Calculated properties

According to DFT (PBEsol), the C$_\text{N}$ defect in hexagonal HfNbN$_2$ in P$\bar{6}$m2 (1 out of 18) has an energy of substitution of 1.62 eV.
According to PW91, the (010) surface of orthorhombic WGeSi in Cmcm (16.1 Å thick film) has an average DOS within approximately ±0.2 eV of the Fermi level of 0.453 states/eV per atom.
At the PET-OMat-S (machine-learned potential) level, the (111) surface of antifluorite diiridium phosphide (12.9 Å thick film) shows a surface energy σ of 1.92 J/m2.
According to DFT (PBE), the (0001) surface of alpha-quartz germanium dioxide (5.8 Å thick film) has an electron affinity (EA) of 6.27 eV.